DFT results

| Crystal | Space group | Case | Theory | Remark | Result |
|---|---|---|---|---|---|
| tetragonal NbAs | I41md | ε_biax = +2% in the (110) plane | DFT (PBEsol) | - | softest optical mode frequency at q = 0 (negative if unstable) 142.7 1/cm |
| cubic CaLaPdCu | F-43m | - | DFT (PBEsol) | without LO-TO splitting | highest phonon wavenumber at q = 0 (without LO–TO splitting) 182 1/cm |
| trigonal TiMo3S4Te4 | P3m1 | +1% uniaxial deformation along [11-20] | N12-SX | - | mean density of states in a window of roughly ±0.4 eV centred on E_F 0.192 states/eV per atom |
| Zn2SSe | P-4m2 | at 4.5 GPa | Stillinger-Weber (force field) | without LO-TO splitting | highest phonon wavenumber at q = 0 (without LO–TO splitting) 476 1/cm |
| ZnCdSn2P3Sb | P1 | - | hybrid DFT (HSE06) | - | calculated E_g^dir 0.914 eV; harmonic mean of the directional hole effective masses 0.153 mₑ |
| trigonal Ga5AlPBi5 | P3m1 | - | DFT (r2SCAN) | - | calculated band gap E_g 0.00 eV |
| tetragonal LaIrGa5 | P4/mmm | - | hybrid DFT (HSE06) | - | enthalpy of formation -0.64 eV per atom |
| cubic Cs2MgSnCl6 | Fm-3m | - | DD-RSH-CAM | - | calculated band gap E_g 5.05 eV |